Task: estimate the DFT (r2SCAN) result for SrRu4As12 in Im-3.
Answer: electronic DOS at the Fermi energy 0.27 per eV per atom

Q: What does DFT (r2SCAN) give for AlCuNiZn in F-43m, #216?
A: The real part of the dielectric function at 633 nm is -3.9 and the dielectric loss factor ε″ at 633 nm wavelength is 6.0.